First-principles data

r²SCAN+rVV10 gives Rb₂Au₂SnS₄ (P1̄) an electrons per atom (filled shells, Rb 4p) of 6.0, a band centre from the valence band top (filled shells, Rb 4p) of -10.33 eV, an electrons per atom (filled shells, Au 5d) of 9.6, a band centre from the valence band top (filled shells, Au 5d) of -2.84 eV, an electrons per atom (filled shells, Sn 5s) of 1.2 and a band centre from the valence band top (filled shells, Sn 5s) of -8.26 eV.
DFT-r2SCAN gives Na3Sr(BO3)2 (P-3m1) an electrons per atom (filled shells, B 2p) of 1.1, a band centre from the Fermi level (filled shells, B 2p) of -4.20 eV, an electrons per atom (filled shells, O 2p) of 5.0 and a band centre from the Fermi level (filled shells, O 2p) of -2.62 eV.
DFT-r2SCAN predicts that La₂PdSn₆ (Amm2) has an electrons per atom (filled shells, La 5d) of 2.2, a band centre from the Fermi level (filled shells, La 5d) of -2.14 eV, an electrons per atom (filled shells, La 4f) of 0.1, a band centre from the Fermi level (filled shells, La 4f) of -1.51 eV, an electrons per atom (filled shells, Pd 4d) of 9.3 and a band centre from the Fermi level (filled shells, Pd 4d) of -3.64 eV.
DFT-r2SCAN predicts that PbBi2TeO8 (Cmmm) has an electrons per atom (filled shells, Bi 6p) of 1.2, a band centre from the valence band top (filled shells, Bi 6p) of -4.81 eV, an electrons per atom (filled shells, Te 5s) of 0.7, a band centre from the valence band top (filled shells, Te 5s) of -10.66 eV, an electrons per atom (filled shells, Te 5p) of 1.3 and a band centre from the valence band top (filled shells, Te 5p) of -6.31 eV.
DFT-r2SCAN gives KAg₂Be₂F₇ (R32) an electrons per atom (filled shells, K 3p) of 6.0, a band centre from the valence band top (filled shells, K 3p) of -9.99 eV, an electrons per atom (filled shells, Ag 4d) of 9.9, a band centre from the valence band top (filled shells, Ag 4d) of -0.78 eV, an electrons per atom (filled shells, F 2p) of 5.7 and a band centre from the valence band top (filled shells, F 2p) of -2.77 eV.
DFT-r2SCAN gives La2Pt4CuGa3 (P-4m2) an electrons per atom (filled shells, Cu 3d) of 9.7, a band centre from the Fermi level (filled shells, Cu 3d) of -2.79 eV, an electrons per atom (filled shells, Ga 4s) of 1.2, a band centre from the Fermi level (filled shells, Ga 4s) of -6.95 eV, an electrons per atom (filled shells, Ga 4p) of 2.2 and a band centre from the Fermi level (filled shells, Ga 4p) of -3.42 eV.
DFT-r2SCAN predicts that Ni₂₁InB₂₀ (Pm3̄m) has an electrons per atom (filled shells, Ni 3d) of 8.8, a band centre from the Fermi level (filled shells, Ni 3d) of -2.33 eV, an electrons per atom (filled shells, In 5s) of 1.3, a band centre from the Fermi level (filled shells, In 5s) of -6.26 eV, an electrons per atom (filled shells, In 5p) of 2.1 and a band centre from the Fermi level (filled shells, In 5p) of -3.43 eV.
DFT-r2SCAN predicts that Cs2BaNb2O7 (C2/m) has an electrons per atom (filled shells, O 2p) of 5.0 and a band centre from the valence band top (filled shells, O 2p) of -1.96 eV.
DFT-r2SCAN gives La12Co5Sb (Immm) an electrons per atom (filled shells, Sb 5s) of 1.6, a band centre from the Fermi level (filled shells, Sb 5s) of -9.39 eV, an electrons per atom (filled shells, Sb 5p) of 3.7 and a band centre from the Fermi level (filled shells, Sb 5p) of -2.70 eV.
DFT-r2SCAN predicts that Y₄S₃ (C2/m) has an electrons per atom (filled shells, Y 4d) of 2.2, an electrons per atom (filled shells, S 3p) of 4.6 and a band centre from the Fermi level (filled shells, S 3p) of -5.43 eV.
DFT-r2SCAN predicts that Li₂RhGa (F4̄3m) has an electrons per atom (filled shells, Rh 4d) of 8.6, a band centre from the Fermi level (filled shells, Rh 4d) of -2.23 eV, an electrons per atom (filled shells, Ga 4s) of 1.3, a band centre from the Fermi level (filled shells, Ga 4s) of -6.78 eV, an electrons per atom (filled shells, Ga 4p) of 2.4 and a band centre from the Fermi level (filled shells, Ga 4p) of -2.71 eV.
r²SCAN+U predicts that K2PuF7 (C2/c) has an electrons per atom (filled shells, F 2p) of 5.5 and a band centre from the valence band top (filled shells, F 2p) of -1.69 eV.
DFT-r2SCAN gives PdCuGa₂ (P4/mmm) an electrons per atom (filled shells, Ga 4p) of 2.3 and a band centre from the Fermi level (filled shells, Ga 4p) of -4.47 eV.
r²SCAN+U gives NiSb2F8 (C2/c) an electrons per atom (filled shells, Ni 3d) of 8.1, a band centre from the valence band top (filled shells, Ni 3d) of -2.01 eV, an electrons per atom (filled shells, Sb 5s) of 1.7, a band centre from the valence band top (filled shells, Sb 5s) of -4.81 eV, an electrons per atom (filled shells, Sb 5p) of 1.1 and a band centre from the valence band top (filled shells, Sb 5p) of -3.38 eV.
DFT-r2SCAN predicts that ScPtAuIn (F4̄3m) has an electrons per atom (filled shells, Sc 3d) of 1.8, a band centre from the Fermi level (filled shells, Sc 3d) of -2.76 eV, an electrons per atom (filled shells, Pt 5d) of 9.1, a band centre from the Fermi level (filled shells, Pt 5d) of -3.27 eV, an electrons per atom (filled shells, Au 5d) of 9.6 and a band centre from the Fermi level (filled shells, Au 5d) of -5.25 eV.
DFT-r2SCAN predicts that Mg5Au3 (P63/mcm) has an electrons per atom (filled shells, Au 5d) of 9.8 and a band centre from the Fermi level (filled shells, Au 5d) of -5.10 eV.
r²SCAN+rVV10 predicts that Na2Sc2USe6 (C2/m) has an electrons per atom (filled shells, Sc 3d) of 1.6, an electrons per atom (filled shells, U 6d) of 2.4, an electrons per atom (filled shells, U 5f) of 2.9, a band centre from the valence band top (filled shells, U 5f) of -0.66 eV, an electrons per atom (filled shells, Se 4p) of 4.7 and a band centre from the valence band top (filled shells, Se 4p) of -2.54 eV.
r²SCAN+rVV10 predicts that PdTe₂Se (P1̄) has an electrons per atom (filled shells, Se 4p) of 4.2 and a band centre from the Fermi level (filled shells, Se 4p) of -3.24 eV.
DFT-r2SCAN gives V3GaC2 (P63/mmc) an electrons per atom (filled shells, C 2p) of 3.3 and a band centre from the Fermi level (filled shells, C 2p) of -4.81 eV.
DFT-r2SCAN predicts that MgIn₄SnS₈ (R3m) has an electrons per atom (filled shells, In 5s) of 0.9, a band centre from the Fermi level (filled shells, In 5s) of -7.51 eV, an electrons per atom (filled shells, In 5p) of 1.5, an electrons per atom (filled shells, Sn 5s) of 1.9, a band centre from the Fermi level (filled shells, Sn 5s) of -5.33 eV and an electrons per atom (filled shells, Sn 5p) of 1.6.
DFT-r2SCAN gives Mg₄ZnIn₄ (I4/mmm) an electrons per atom (filled shells, Zn 3d) of 10, a band centre from the Fermi level (filled shells, Zn 3d) of -7.51 eV, an electrons per atom (filled shells, In 5s) of 1.5, a band centre from the Fermi level (filled shells, In 5s) of -5.21 eV, an electrons per atom (filled shells, In 5p) of 2.6 and a band centre from the Fermi level (filled shells, In 5p) of -3.16 eV.
DFT-r2SCAN predicts that Ca₃BCNCl₂ (Pnma) has an electrons per atom (filled shells, B 2p) of 2.1, a band centre from the valence band top (filled shells, B 2p) of -4.19 eV, an electrons per atom (filled shells, C 2p) of 4.0, a band centre from the valence band top (filled shells, C 2p) of -1.32 eV, an electrons per atom (filled shells, N 2p) of 4.5 and a band centre from the valence band top (filled shells, N 2p) of -2.74 eV.
r²SCAN+U gives ZnNiRhO₄ (Imma) an electrons per atom (filled shells, Zn 3d) of 9.9, a band centre from the Fermi level (filled shells, Zn 3d) of -5.56 eV, an electrons per atom (filled shells, Ni 3d) of 8.2, a band centre from the Fermi level (filled shells, Ni 3d) of -3.25 eV, an electrons per atom (filled shells, Rh 4d) of 7.0 and a band centre from the Fermi level (filled shells, Rh 4d) of -3.00 eV.
r²SCAN+U predicts that K₂Ni(NO₃)₄ (Cc) has an electrons per atom (filled shells, O 2p) of 4.5 and a band centre from the valence band top (filled shells, O 2p) of -3.44 eV.
r²SCAN+U gives Cu₂MnAsO₆ (P1) an electrons per atom (filled shells, As 4p) of 1.1, a band centre from the valence band top (filled shells, As 4p) of -6.31 eV, an electrons per atom (filled shells, O 2p) of 5.1 and a band centre from the valence band top (filled shells, O 2p) of -3.55 eV.
DFT-r2SCAN predicts that AgHg3SbO6 (R-3c) has an electrons per atom (filled shells, Sb 5p) of 1.1, a band centre from the valence band top (filled shells, Sb 5p) of -5.05 eV, an electrons per atom (filled shells, O 2p) of 5.1 and a band centre from the valence band top (filled shells, O 2p) of -3.00 eV.
r²SCAN+rVV10 predicts that TlBiTe₂ (R3̄m) has an electrons per atom (filled shells, Te 5s) of 1.8, a band centre from the valence band top (filled shells, Te 5s) of -10.85 eV, an electrons per atom (filled shells, Te 5p) of 4.4 and a band centre from the valence band top (filled shells, Te 5p) of -2.29 eV.
DFT-r2SCAN gives Y6PtIn2 (P-62m) an electrons per atom (filled shells, In 5p) of 2.6 and a band centre from the Fermi level (filled shells, In 5p) of -1.52 eV.
DFT-r2SCAN predicts that Zr₅FePb₃ (P6₃/mcm) has an electrons per atom (filled shells, Zr 4d) of 3.1, a band centre from the Fermi level (filled shells, Zr 4d) of -1.64 eV, an electrons per atom (filled shells, Fe 3d) of 6.7, a band centre from the Fermi level (filled shells, Fe 3d) of -2.27 eV, an electrons per atom (filled shells, Pb 6s) of 1.5 and a band centre from the Fermi level (filled shells, Pb 6s) of -9.20 eV.
r²SCAN+rVV10 predicts that C₅H₆MnN₈ (Fdd2) has an electrons per atom (filled shells, Mn 3d) of 5.2, a band centre from the valence band top (filled shells, Mn 3d) of -2.14 eV, an electrons per atom (filled shells, C 2p) of 2.5, a band centre from the valence band top (filled shells, C 2p) of -6.37 eV, an electrons per atom (filled shells, N 2p) of 3.2 and a band centre from the valence band top (filled shells, N 2p) of -5.62 eV.
r²SCAN+rVV10 gives C₁₆H₈F₈I₄S₂ (P1̄) an electrons per atom (filled shells, I 5p) of 4.8, a band centre from the valence band top (filled shells, I 5p) of -1.74 eV, an electrons per atom (filled shells, F 2p) of 5.2 and a band centre from the valence band top (filled shells, F 2p) of -6.33 eV.
r²SCAN+rVV10 predicts that CuIn5Se8 (C2) has an electrons per atom (filled shells, Cu 3d) of 9.8, a band centre from the valence band top (filled shells, Cu 3d) of -1.37 eV, an electrons per atom (filled shells, In 5s) of 1.0, a band centre from the valence band top (filled shells, In 5s) of -6.54 eV, an electrons per atom (filled shells, In 5p) of 1.6 and an electrons per atom (filled shells, Se 4p) of 4.5.